Computed values

PET-OMat-S+D3(BJ) (machine-learned potential) run on Bi2Sb2S3Te3 (Pm) finished: ΔEf = -0.27 eV per atom
rVV10 run on NbSe₄Te₂Ti₂ (C2/m) finished: ΔEf = -0.82 eV per atom
WC run on BeCd₂Mg₃S₃Te₃ (Cm) finished: ΔEf = -0.79 eV per atom
optB88-vdW run on CuLaSe₃Sr (P2₁/m) (remark: doubtful: it includes the strain energy of another functional's geometry) finished: ΔEf = -1.69 eV per atom
vdW-DF3-opt1 run on ZrRh3Ge2 (P63/mmc) finished: ΔEf = -0.78 eV per atom
DFT (r2SCAN) run on Fe₄SSb₄Se₃ (P1) finished: ΔEf = -0.17 eV per atom
MS-B86bl run on Au₄La (I4/mmm) finished: ΔEf = -0.61 eV per atom
DFT (r2SCAN) run on SnGe4S2Se3 (R3m) (remark: doubtful: it includes the strain energy of another functional's geometry) finished: ΔEf = -0.20 eV per atom